r²SCAN+rVV10 run on phenacite-type germanium nitride, Mn-for-Ge substitution, 1 in 18 finished: energy of substitution = 1.00 eV
DFT (PBEsol) run on LiH4AsCO3 [P21/c] (remark: doubtful: it includes the strain energy of another functional's geometry) finished: formation enthalpy = -0.91 eV atom⁻¹
DFT (PBEsol) run on intermetallic MoAl3Cu2 [Imm2] finished: average DOS within approximately ±0.4 eV of the Fermi level = 0.380 states/eV per atom
SevenNet-0 (machine-learned potential) run on NaGaAs [C2/m], neutral Ga vacancy, 36-atom cell, from the pure elements finished: E_form = 1.28 eV